Calculated properties

When intermetallic LaCoIn5 (P4/mmm, no. 123) is calculated with r2SCAN meta-GGA, the first-neighbor distance r(Co–In) is 2.73 Å and the first-neighbor distance r(La–In) is 3.28 Å.

When Sr2GdOsO6 (P21/c) is calculated with HSE06 hybrid DFT, the calculated electronic band gap is 2.15 eV.

We ran r2SCAN+U on Tb2Cu(SO4)2(TeO3)2 (P-1, no. 2) and found that its 5d-projected electron count per Tb site in the occupied bands is 1.1, its VBM-referenced center of mass of the occupied Tb 5d partial DOS is -3.59 eV, its 3d-projected electron count per Cu site in the occupied bands is 9.2, its VBM-referenced center of mass of the occupied Cu 3d partial DOS is -2.89 eV, its 5s-projected electron count per Te site in the occupied bands is 1.4 and its VBM-referenced center of mass of the occupied Te 5s partial DOS is -7.82 eV.

We ran r2SCAN meta-GGA on mohite (dicopper tin trisulfide) and found that its 3d-projected electron count per Cu site in the occupied bands is 9.7, its EF-referenced center of mass of the occupied Cu 3d partial DOS is -2.23 eV, its 5s-projected electron count per Sn site in the occupied bands is 1.3, its EF-referenced center of mass of the occupied Sn 5s partial DOS is -9.11 eV, its 5p-projected electron count per Sn site in the occupied bands is 1.9 and its 3p-projected electron count per S site in the occupied bands is 4.8.

When Sm7VO4Se8 (Pbam, no. 55) is calculated with r2SCAN meta-GGA, the enthalpy of formation is -2.64 eV atom⁻¹.

We ran r2SCAN meta-GGA on LaNi5Ge2 (lanthanum nickel germanide) (Immm, no. 71) and found that its V/N is 14.5 Å3/atom.

When sodium hexafluorophosphate (NaPF6) (Fm-3m, no. 225) is calculated with r2SCAN meta-GGA, the Pugh's ductility index (B/G) is 2.41, the longitudinal sound velocity is 4.19 km s⁻¹, the transverse sound velocity is 2.16 km s⁻¹, the mean sound speed is 2.42 km s⁻¹, the θ_Debye is 295 K and the minimum lattice thermal conductivity is 0.79 W/m-K.

We ran r2SCAN+U on Tl2CdNiF6 (thallium cadmium nickel fluoride) (Fm-3m, no. 225) and found that its distance to the convex hull is 0.0 meV/atom, its calculated density is 7.56 g/cm³ and its SOC-corrected formation energy is -2.192 eV atom⁻¹.